1. trisilylamine adsorbed on α-quartz SiO2(0001) with 9.7 geminal silanols per nm², molecular adsorption, coverage 0.70 nm⁻²: r2SCAN+rVV10 (remark: this method missed its lab check) energy of adsorption, negative when adsorption is favorable -0.49 eV
2. ferroelectric Pca2_1 ZrO2(001) film sandwiched between Pd(111) electrodes under short-circuit conditions, sharp-interface monodomain model, 8 cation planes, fcc Pd strained to the film's in-plane cell, cubic fluorite reference for P: PBEsol with a finer k-mesh on r2SCAN+rVV10 geometries (remark: the same calculation in r2SCAN+rVV10 missed its lab check; the electrode is strained by up to 5.9%; includes any change in the interface's bonding) ΔΦ_B for electrons (P away from electrode − P toward electrode) -0.30 eV
3. aqueous cleavage of the Ge-O bond of Ge(OH)3-OSiH3 (a cluster model of SiGe's oxide) by HO2⁻ (keeping its O-O bond), 3 added explicit waters, c(etchant) = 1 mol/L, along the associative path: ωB97M-V/SMD//B3LYP-D4 (remark: this method missed its lab check) ΔE‡_elec(gas) contribution to ΔG‡ (25 °C) 56.0 kJ/mol, solvation part of ΔG_act (continuum model, T = 25 °C) -8.9 kJ/mol, ΔZPVE term in ΔG‡ (25 °C) -3.3 kJ/mol, thermal enthalpy contribution to the Gibbs free energy of activation at 25 °C -1.7 kJ/mol, entropy term (-TΔS) of the free energy barrier at 25 °C 3.4 kJ/mol
4. the gas-phase reaction MoOBr → MoO + Br: r2SCAN-D4//PBE0-D3(BJ) (remark: not checked against measurements) enthalpy of reaction at 298 K 403.2 kJ/mol
5. hydroxylated (-111) face of monoclinic-phase HfO2 bearing 2.3 terminal and 2.3 bridging OH groups per square nanometer, surface Hf atom (bonded to 6 O, and to O of the adsorbate; 1.8 Å below the adsorbate-free surface's top heavy atom) beside intact adsorbed MoO2Cl2, adsorbed at an areal density of 0.76/nm²: r2SCAN ΔSCF on r2SCAN+rVV10 geometries (remark: its lab check passed, but had no case like this; less sure for a transition metal in a compound) ΔBE(Hf 4f7/2) vs. the substrate peak 0.08 eV, Hf 4f7/2 initial-state shift vs. the substrate line 0.04 eV, ΔBE_final(Hf 4f7/2) vs. substrate peak 0.04 eV
6. reaction of adsorbed Ta(CH3)3(NH2)Cl2 with adsorbed H to form adsorbed Ta(CH3)2(NH2)Cl2 and CH4 on the N-terminated (10-11) surface of ε-TaN: harmonic transition-state theory on r2SCAN+rVV10//rev-vdW-DF2 (remark: the same calculation in rev-vdW-DF2 missed its lab check on barriers; a bond is so stretched that an adsorbate may be little more than its pieces; a pose with a barely broken bond is lower; the barrier may be far too high, as the path may not begin at the reactant's lowest pose; the path may not begin at the reactant's pose) base-10 logarithm of the per-site forward rate constant in s⁻¹ at 200 °C and unit coverages -2.2, base-10 logarithm of the per-site forward rate constant in s⁻¹ at 300 °C and unit coverages 0.6, base-10 logarithm of the per-site forward rate constant in s⁻¹ at 400 °C and unit coverages 2.5
7. cleavage of the Si–Cl bond in SiCl3-Cl by aqueous HF, 3 added explicit waters, c(etchant) = 1 mol/L, along the associative path: B3LYP-D4/C-PCM (remark: this method missed its lab check) increase in Gibbs energy at 25 °C across the pair of points setting the barrier in ωB97M-V 65.3 kJ/mol
8. O vacancy near the amorphous HfO2/amorphous InGa3Zn2O8 interface, interface 1, depth 6.3 Å into a-InGa3Zn2O8, CN(Ga) = 2, CN(In) = 1: DFT (r2SCAN) (remark: one site in one model; a metastable level in HSE06; the glass itself may hold the carrier; the same calculation in HSE06 missed its lab check) (+1/0) charge transition level above the a-InGa3Zn2O8 VBM 0.59 eV
9. amorphous oxide with a metal composition of In:Ga:Zn = 1:2:1, Ga atom (bonded to 4 O; to 5 O without the defect; 2.76 Å from the defect) at interstitial H (charge +1; as a hydroxyl; nearest metals Ga at 2.4 Å, Ga at 2.4 Å, Ga at 2.7 Å, Ga at 2.8 Å and Ga at 3.2 Å): HSE06 on r2SCAN geometries (remark: such values missed their lab check; a learned potential made the glass; includes a lasting rearrangement of the glass; the sign means little, as η is near 1) ⁷¹Ga QCC (C_Q) -16.6 MHz
10. Mo (110), bare, reaction Mo(MeCp)(CO)2(NO) → O* + C8H7MoNO2* (Mo(MeCp)(CO)2(NO) = dicarbonyl(methylcyclopentadienyl)(nitrosyl)molybdenum) at a full inhibitor layer of bis(dimethylamino)dimethylsilane (bound by SiMe2(NMe2)2 → SiC6H17N2* + ½ H2; 2.0 per nm²), less one molecule per cell,, 1.54 nm² periodic slab model: optB88-vdW//r2SCAN+rVV10 (remark: not checked against measurements; from a constrained structure, not a true saddle) ΔE‡ relative to the separated reactants -7.08 eV, inhibitor-induced shift in transition-state energy (inhibited minus uninhibited surface, each at its best site) -1.10 eV
11. one W atom on free-standing monolayer h-BN with a four-atom hole (one N and its three neighbours): r2SCAN+rVV10 (remark: this method missed its lab check) binding energy at the most stable site, relative to the free atom (positive = bound) 11.95 eV, transition-state energy for penetration relative to the free atom -11.90 eV, energy of the W atom at its global minimum site, bulk W as reference -3.59 eV, energy relative to bulk W at the transition state for passing through -3.54 eV, energy at the most stable site relative to an adatom on the pristine sheet -11.61 eV, ΔE_TS for passing through the sheet (ref. adatom on pristine sheet) -11.56 eV
12. a-InGaZnO4, O atom (bonded to 2 Ga and 2 Zn; 4.00 Å from the defect) at an O vacancy holding one H (charge -1; as H on metal; the missing O was bonded to 2 In, 1 Ga and 1 Zn; nearest metals Zn at 1.6 Å, Ga at 2.2 Å, In at 2.4 Å, Ga at 3.1 Å and In at 3.3 Å): DFT (r2SCAN) (remark: such values missed their lab check; a learned potential made the glass; metals trap two of the electrons, and in HSE06 such forms are almost never as stable as charge +1) C_Q(¹⁷O) -1.76 MHz, quadrupole asymmetry parameter η 0.43
13. amorphous oxide with a metal composition of In:Ga:Zn = 1:3:6, Zn atom (bonded to 4 O; 2.94 Å from the defect) at an O vacancy (charge +2; the missing O was bonded to 1 In and 2 Zn; nearest metals In at 2.3 Å, Zn at 2.6 Å, Zn at 2.9 Å, Zn at 2.9 Å and Zn at 3.1 Å): DFT (r2SCAN) (remark: not checked against measurements; a learned potential made the glass; without the cell's charged background, about 0.2 eV higher per unit of positive charge; with the core hole its sign may differ) Zn 1s binding energy shift in the initial-state approximation, relative to the Zn mean in the pristine film 0.01 eV, initial-state ΔBE(Zn 1s) vs. the same atom without the defect 0.01 eV
14. tmeda adsorbed on Al/Ni-terminated NiAl(110), tmeda: tetramethylethylenediamine: optB88-vdW//rev-vdW-DF2 (remark: the same calculation in rev-vdW-DF2 missed its lab check) E_ad (negative = bound) -1.57 eV, formation energy relative to CH4(g), NH3(g) and H2(g) 4.14 eV
15. NiCl2 in its bulk form (space group R-3m), etch reaction NiCl2(s) + CH3SH(g) → NiCl(SCH3)(g) + HCl(g): r2SCAN+rVV10 overall reaction energy, normalized per atom removed 2.92 eV
16. dissociation of adsorbed N2H4 to adsorbed NH2NH and H on Rh(111) with 1.3 preadsorbed acetylacetonate ligands per nm², 1.57 nm² cell, acac: acetylacetonate: harmonic transition-state theory on r2SCAN+rVV10//rev-vdW-DF2 (remark: the same calculation in rev-vdW-DF2 missed its lab check on clean surfaces' barriers; any barrier to entering the layer is left out; the slab's lower magnetic state isn't used) log10(s_r) at 300 °C, with s_r the reactive sticking coefficient without blocking by the layer 0.0
17. the gas-phase ion-pair formation e⁻ + ZnMe(OMe) → ZnMe⁺ + OCH3⁻ + e⁻: B2GP-PLYP-D3(BJ)//ωB97X-D3(BJ) (remark: not checked against measurements) thermochemical threshold E_th(0 K) 9.47 eV
18. monoclinic zirconium(IV) oxide (space group P21/c), Zr-site Ru (Ru_Zr), μ_tot(q = -3) = 1 μB, μ_tot(q = -4) = 0 μB, q = -4 in a metastable atomic configuration: DD-r2SCAN (remark: one charge is never the lowest (negative U); it has rearranged away from the named sites; the host also self-traps holes; such values missed their lab check) spectral width of the emission at T = 0 K (h⁺ capture, initial q = -4) 0.45 eV
19. gas-phase dissociative electron attachment e⁻ + AsCl2(NEt2) → AsCl(NEt2)⁻ + Cl: r2SCAN-D4//ωB97X-D3(BJ) (remark: not checked against measurements) thermochemical threshold E_th(0 K) 2.00 eV
20. a-GaZnO (Ga:Zn = 2:1), Ga atom (bonded to 4 O; 2.39 Å from the defect) at an O vacancy (charge +2; the missing O was bonded to 3 Ga; nearest metals Ga at 2.4 Å, Ga at 2.5 Å, Ga at 2.6 Å, Ga at 2.8 Å and Zn at 3.0 Å): HSE06 on r2SCAN geometries (remark: such values missed their lab check; a learned potential made the glass; includes a lasting rearrangement of the glass) ⁷¹Ga QCC (C_Q) -19.3 MHz
21. bare (111)-oriented copper surface, C atom (in C4FeO4; bonded to O and Fe, and to Cu of the surface; one of 2 alike) of reacted Fe(CO)5 (split into C4FeO4 (on Cu) and CO (on Cu)), adsorbed at an areal density of 1.14/nm²: PBEsol ΔSCF on r2SCAN+rVV10 geometries (remark: not checked against measurements; other products may be lower) core-level C 1s binding-energy shift (relative to C bonded to O and Fe in gaseous Fe(CO)5, the mean over its unlike such atoms, after adding the adsorbate-free surface's work function) -3.13 eV
22. the gas-phase dissociation GaCl(NEt2) → Ga(NEt2) + Cl: r2SCAN-D4//ωB97X-D3(BJ) (remark: not checked against measurements) BDE at 0 K 2.67 eV
23. bare (0001)-oriented ruthenium surface, N atom (bonded to 2 C and Mo, and to Ru of the surface; one of 3 alike) of intact adsorbed Mo(NMe2)4, adsorbed at an areal density of 0.99/nm²: r2SCAN on r2SCAN+rVV10 geometries ground-state partial charge on N from Bader analysis -1.13 e, final-state Bader charge of N, including the core-hole charge -1.16 e, increase in the adsorbate's Bader electron population with the core hole (an overestimate of the charge transfer) 0.80
24. gas-phase reaction Pd(thd)2 → Pd(thd) + thd, thd: 2,2,6,6-tetramethyl-3,5-heptanedionato: ωB97M(2)//PBE0-D3(BJ) (remark: not checked against measurements) DH_298 (bond dissociation enthalpy) 377.8 kJ/mol